AgBi2Se3Cl in C2/m by r2SCAN+rVV10 → G 13 GPa, Young's modulus (Y) 36 GPa
Sc2ReSi2 in P4/mbm by Eliashberg theory (on r2SCAN's linear response, with PBEsol's spin-orbit correction) → electronic heat capacity coefficient calculated with r2SCAN, after any correction for spin-orbit interaction 6.51 mJ/(mol K²), anisotropic Migdal–Eliashberg critical temperature Tc (r²SCAN, SOC-corrected where applicable) 0.5 K, electron-phonon coupling constant λ 0.41, isotropic Eliashberg Tc 0.4 K, clean-limit London penetration depth (r2SCAN, with any spin-orbit correction) 74 nm, coherence length ξ of the defect-free superconductor from r2SCAN, with any correction for spin-orbit interaction 1006 nm
KBaTa2O6 in Fm-3m by r2SCAN → G 120 GPa, Young's modulus (Y) 301 GPa
zinc-blende BP in F-43m by r2SCAN → phononic thermal conductivity κph parallel to the crystallographic a axis at room temperature from the BTE at the r2SCAN level 470.26 W/mK, r2SCAN lattice thermal conductivity κL in the b direction at room temperature from the phonon Boltzmann equation 470.26 W/mK, phonon thermal conductivity along the c axis at room temperature from r2SCAN Boltzmann transport calculations 470.26 W/mK, mean free path above which phonons carry half of the heat at room temperature (Boltzmann transport, r²SCAN) 633.4 nm, isotopically pure average lattice thermal conductivity at room temperature (r2SCAN, BTE) 523.77 W/mK, proportion of heat-carrying phonon scattering due to four-phonon interactions in an r2SCAN BTE calculation at room temperature 2.0 % [experiment: thermal conductivity 4.6 W/(cm K) (zincblende)]
Y2CTe in P63/mmc by Boltzmann equation in r2SCAN → Wigner coherence term as a fraction of the total lattice thermal conductivity at room temperature (r2SCAN, Boltzmann transport) 3.36 %, mean fractional phonon linewidth at room temperature from r²SCAN Boltzmann transport calculations 2.38 %
PuPtP in P63/mmc by r2SCAN → calculated density 13.15 g/cm³, energy above the lowest-energy combination of other phases 24 meV/atom, atomization energy per atom 5.41 eV atom⁻¹, electronic density of states at the Fermi level N(EF) 0.27 per eV per atom
Be2InSbN4 in Pmn21 by r2SCAN → G 94 GPa, Young's modulus (Y) 237 GPa
CuZnW2O8 in P1 by r2SCAN+U → calculated energy gap 1.19 eV
ScSbTe3 in Pnma by r2SCAN+D4 → calculated density 5.57 g/cm³, energy above the lowest-energy combination of other phases 19 meV/atom
Ta2B in I4/mcm, (211) surface plane by r2SCAN → work function 4.49 eV
delafossite LaCuO2 in R-3m by DD-r2SCANH with spin-orbit coupling → offset of the lowest direct gap above the band gap computed with DD-r²SCANH 0.03 eV
HfIrZn in Pnma, (101) surface plane by r2SCAN → E_surf 1.68 J m-2
paramelaconite (Cu4O3) by r2SCAN+U → G 21 GPa, Young's modulus (Y) 61 GPa
Fe5Ga3Ge2 in Cmcm by r2SCAN → formation energy per atom -0.05 eV atom⁻¹
YPb2 in Cmcm by r2SCAN → magnetization M 0.00 Bohr magnetons per atom
Hf2MoIn in P4/mmm by the bands' velocities (r2SCAN, with PBEsol's spin-orbit correction) → Drude plasma frequency from r2SCAN, SOC-corrected where applicable 3.89 eV